Calculated properties

Crystal	Case	Method	Remark	Result
single B_Mo defect on a site 0.7 Å under the stepped (321) surface of Mo	-	BEEF-vdW on rescaled rev-vdW-DF2 geometries	the same calculation in rev-vdW-DF2 missed its lab check on pure metals	reaction energy of B-for-Mo substitution by BH3 gas, with 3/2 H2(g) and solid Mo as by-products -0.30 eV; solute segregation energy (zero at the corresponding site 4.0 Å deep, negative where this site is more stable) -1.43 eV
single Ta-for-Co substitution 4.3 Å under the mixed Co–Si termination of CoSi(100)	-	r²SCAN+rVV10 on rescaled rev-vdW-DF2 geometries	the same calculation in rev-vdW-DF2 missed its lab check on pure metals; the slab may have a lower magnetic state; the clean slab may be magnetic	formation energy of substitutional Ta on the Co site, referenced to solid Ta and ferromagnetic solid Co 2.82 eV
single Si-for-Al substitution 4.2 Å under the mixed Al–Ru termination of RuAl(110)	-	RPBE on rescaled rev-vdW-DF2 geometries	the same calculation in rev-vdW-DF2 missed its lab check on pure metals	substitution energy of Si for Al relative to bulk Si and bulk Al -0.36 eV
one F atom filling a single Si vacancy 3.3 Å beneath the Ni/Si-terminated (010) facet of NiSi	axes chosen so that b < a < c	r²SCAN+rVV10 on rescaled rev-vdW-DF2 geometries	the same calculation in rev-vdW-DF2 missed its lab check on pure metals; run without spin, though it may be magnetic	substitution energy ΔE_sub (F source: HF gas minus 0.5 H2, Si sink: solid Si) 2.65 eV; solute segregation energy (zero at the corresponding site 5.0 Å deep, negative where this site is more stable) -0.03 eV
Ru_Si in WSi2(112) (tetragonal phase, Si termination, depth 0.5 Å)	-	r²SCAN+rVV10 on rescaled rev-vdW-DF2 geometries	the same calculation in rev-vdW-DF2 missed its lab check on pure metals	substitution energy of Ru for Si relative to bulk Ru and bulk Si 0.59 eV; solute segregation energy (zero at the corresponding site 4.4 Å deep, negative where this site is more stable) -2.00 eV
single Cl-for-Al substitution 2.1 Å under the mixed Al–Ni termination of NiAl(110)	-	rev-vdW-DF2	this method missed its lab check on pure metals	substitution energy ΔE_sub (Cl source: HCl gas minus 0.5 H2, Al sink: solid Al) 4.05 eV; solute segregation energy (zero at the corresponding site 4.2 Å deep, negative where this site is more stable) -0.17 eV
Pt substituting for one Mo atom at a depth of 1.1 Å in Si-terminated tetragonal MoSi2(112)	-	r²SCAN+rVV10 on rescaled rev-vdW-DF2 geometries	the same calculation in rev-vdW-DF2 missed its lab check on pure metals	substitution energy of Pt for Mo relative to bulk Pt and bulk Mo 0.53 eV; solute segregation energy (zero at the corresponding site 5.0 Å deep, negative where this site is more stable) -1.04 eV
W in place of one Ta atom 1.3 Å below the Al-terminated Al3Ta(110) surface	-	r²SCAN+rVV10 on rescaled rev-vdW-DF2 geometries	the same calculation in rev-vdW-DF2 missed its lab check on pure metals	substitution energy of W for Ta relative to bulk W and bulk Ta 0.74 eV; solute segregation energy (zero at the corresponding site 4.0 Å deep, negative where this site is more stable) 0.09 eV
Rh(100) with one Rh atom 1.8 Å below the surface replaced by P	-	r²SCAN+rVV10 on rescaled rev-vdW-DF2 geometries	the same calculation in rev-vdW-DF2 missed its lab check on pure metals; metastable, as the impurity lies lower away from the site	reaction energy of P-for-Rh substitution by PH3 gas, with 3/2 H2(g) and solid Rh as by-products -0.75 eV; solute segregation energy (zero at the corresponding site 3.7 Å deep, negative where this site is more stable) -0.51 eV
Ge in place of one Pt atom 4.6 Å below the Pt(111) surface	-	BEEF-vdW on rescaled rev-vdW-DF2 geometries	the same calculation in rev-vdW-DF2 missed its lab check on pure metals	substitution energy of Ge for Pt relative to bulk Ge and bulk Pt -0.84 eV
Al in place of one Si atom in the top plane of the Si/Ti-terminated TiSi(210) surface	axes b < c < a	rev-vdW-DF2	this method missed its lab check on pure metals	substitution energy of Al for Si relative to bulk Al and bulk Si 1.03 eV; solute segregation energy (zero at the corresponding site 5.0 Å deep, negative where this site is more stable) 0.10 eV
single F-for-Co substitution 1.9 Å under the mixed Co–Si termination of CoSi2(110)	F moves off-site on relaxation	rev-vdW-DF2	this method missed its lab check on pure metals; metastable, as the impurity lies over 1 eV lower away from the site	substitution energy with F referenced to HF(g) − ½ H2(g) and Co to ferromagnetic bulk Co 2.49 eV; solute segregation energy (zero at the corresponding site 3.8 Å deep, negative where this site is more stable) 0.09 eV
Al atom occupying an Ni site in amorphous Ni50Ta50	avg. over sites	PBEsol on r²SCAN geometries	not checked against measurements; a learned potential made the glass; only 2 sites gave a value	energy of substitution with Al and Ni chemical potentials taken from the bulk elements -0.03 eV
Si-terminated C54-TiSi2(111) surface with one Si atom at 0.6 Å depth replaced by Pt	lattice parameters a < b < c	BEEF-vdW on rescaled rev-vdW-DF2 geometries	the same calculation in rev-vdW-DF2 missed its lab check on pure metals; the clean surface is partly reconstructed; metastable, as a structure with a displaced host atom lies lower	substitution energy of Pt for Si relative to bulk Pt and bulk Si 0.15 eV; solute segregation energy (zero at the corresponding site 4.4 Å deep, negative where this site is more stable) -0.27 eV
P_Ta defect 4.2 Å beneath the Si-terminated (10-12) surface of TaSi2	P moves off-site on relaxation	rev-vdW-DF2	this method missed its lab check on pure metals; metastable, as a structure with a displaced host atom lies lower	reaction energy of P-for-Ta substitution by PH3 gas, with 3/2 H2(g) and solid Ta as by-products 3.45 eV
Pd(111) with one Pd atom 2.3 Å below the surface replaced by In	-	r²SCAN+rVV10 on rescaled rev-vdW-DF2 geometries	the same calculation in rev-vdW-DF2 missed its lab check on pure metals	reaction energy of In-for-Pd substitution by InH3 gas, with 3/2 H2(g) and solid Pd as by-products -4.39 eV; solute segregation energy (zero at the corresponding site 4.5 Å deep, negative where this site is more stable) -0.17 eV